r2SCAN meta-GGA run on TaW2N5 (Cmcm) finished: theoretical density = 10.64 g/cm^3, ΔE vs. competing phases = 366 meV/atom, energy of cohesion = 6.39 eV per atom, Fermi-level density of states = 0.09 per eV per atom
r2SCAN+rVV10 run on TiSeF8 (Pna21) finished: theoretical density = 3.29 g/cm^3, ΔE vs. competing phases = -3 meV/atom, energy of cohesion = 4.22 eV per atom
r2SCAN meta-GGA run on MnCr2VTe4 (P-1) finished: theoretical density = 6.24 g/cm^3, ΔE vs. competing phases = 68 meV/atom, energy of cohesion = 3.44 eV per atom
r2SCAN+U run on NiV2O5 (P-1) finished: theoretical density = 4.53 g/cm^3, ΔE vs. competing phases = 8 meV/atom